First-principles data

Q: What does r2SCAN give for PtCu2Au (Pmmm, orthorhombic)?
A: The density of states at the Fermi level is 0.29 per eV per atom.

Q: What does r2SCAN give for paraelectric SrBi2Ta2O9 (I4/mmm, tetragonal)?
A: The effective hole mass parallel to the ab plane is 3.0 mₑ and the m*h,∥c is 9.3 mₑ.

Task: estimate the r2SCAN result for YRu (P6_3/mmc, hexagonal).
Answer: nearest-neighbour spacing d(Ru–Ru) 2.39 Å and minimum Y–Ru interatomic distance 2.97 Å

Q: What does r2SCAN give for MoPd8Pt2 (P-1, triclinic)?
A: The average partial charge on molybdenum by Bader partitioning is 1.17 e, the average partial charge on palladium by Bader partitioning is -0.06 e and the average partial charge on platinum by Bader partitioning is -0.33 e.

Q: What does r2SCAN shifted to the HSE06 gap give for ScAlN2 (Pmc2_1, orthorhombic)?
A: The static refractive index n(0) is 2.24, the optical permittivity ε_opt is 5.02, the n at 589 nm is 2.31, the Δn(λ → ∞) is 0.030, the birefringence at 589 nm is 0.038 and the V-number is 25.

Q: What does r2SCAN shifted to the HSE06 gap give for RbOsO3 (P63/mmc)?
A: The static refractive index n(0) is 2.50, the optical permittivity ε_opt is 6.23, the Δn(λ → ∞) is 1.451, the direct absorption edge (α = 1 μm⁻¹) is 2.19 eV, the calculated onset energy in excess of the band gap Eg is 0.08 eV and the direct absorption edge (α = 10 μm⁻¹) is 2.21 eV.

Q: What does r2SCAN give for Sc3Pd7Si4 (C2/m, monoclinic)?
A: The formation enthalpy is -0.90 eV/atom.

Q: What does r2SCAN+U+rVV10 give for K3Tl3VBr8 (R-3m)?
A: The formation enthalpy is -1.37 eV/atom.